DFT results

a 4-atom Rh cluster on Si(111), with one CH3 on each top Si atom, lowest form found, unreacted with the surface; r²SCAN+rVV10 (remark: this method missed its lab check; may include a change of the surface itself; an atom lies within the surface; the lowest form lies wholly beneath the top layer; a much lower form may have been missed; the flat form isn't level); binding energy per atom relative to isolated adatoms (positive = bound) 0.86 eV; reaction energy for cluster(N) → cluster(N−1) + isolated adatom, all adsorbed 1.50 eV; per-atom energy with the bulk metal as zero 0.23 eV; average binding energy per atom of the supported cluster, free-atom reference (positive = bound) 5.56 eV; energy to split into supported clusters of 2 and 2 atoms 2.12 eV
a 6-atom Re cluster on α-cristobalite SiO2(101) with 4.9 F per nm², lowest form found, unreacted with the surface; rev-vdW-DF2 (remark: the same calculation in r2SCAN+rVV10 missed its lab check; rests on an intact structure that is metastable against reacting with the surface); binding energy per atom relative to isolated adatoms (positive = bound) 4.36 eV; per-atom energy with the bulk metal as zero 3.57 eV; average binding energy per atom of the supported cluster, free-atom reference (positive = bound) 4.51 eV; energy to split into supported clusters of 3 and 3 atoms 9.90 eV
Ti_5 on a bare (110)-oriented rutile TiO2 substrate, lowest total energy among the structures sampled, no cluster-surface reaction; r²SCAN+rVV10 (remark: this method missed its lab check; the intact adatom is only metastable; rests on an intact structure that is metastable against reacting with the surface; depends on the slab's thickness); binding energy per atom relative to isolated adatoms (positive = bound) -0.38 eV
Zn_6/m-HfO2(-111) with 2.3 terminal OH/nm² and 2.3 bridging OH/nm², lowest total energy among the structures sampled, no cluster-surface reaction; rev-vdW-DF2 (remark: the same calculation in r2SCAN+rVV10 missed its lab check; a cluster changed between flat and heaped in this method; the flat form may be barely stable, or a saddle; the flat form isn't level); binding energy per atom relative to isolated adatoms (positive = bound) 0.10 eV; reaction energy for cluster(N) → cluster(N−1) + isolated adatom, all adsorbed 0.13 eV; per-atom energy with the bulk metal as zero 0.72 eV; average binding energy per atom of the supported cluster, free-atom reference (positive = bound) 0.38 eV; energy to split into supported clusters of 4 and 2 atoms 0.29 eV; energy to split into supported clusters of 3 and 3 atoms 0.57 eV
Zn_4/NH-TiN(111) (full NH layer on the next N sites), lowest total energy among the structures sampled, no cluster-surface reaction; DFT (PBEsol) (remark: the same calculation in r2SCAN+rVV10 missed its lab check; an idealized termination); binding energy per atom relative to isolated adatoms (positive = bound) 0.42 eV; per-atom energy with the bulk metal as zero 1.03 eV; average binding energy per atom of the supported cluster, free-atom reference (positive = bound) 0.55 eV
Zn ad-cluster of 4 atoms on Ag(111), lowest total energy among the structures sampled, no cluster-surface reaction; RPBE (remark: the same calculation in r2SCAN+rVV10 missed its lab check); binding energy per atom relative to isolated adatoms (positive = bound) 0.13 eV; reaction energy for cluster(N) → cluster(N−1) + isolated adatom, all adsorbed 0.12 eV; per-atom energy with the bulk metal as zero 0.27 eV; average binding energy per atom of the supported cluster, free-atom reference (positive = bound) 0.47 eV; energy to split into supported clusters of 2 and 2 atoms 0.34 eV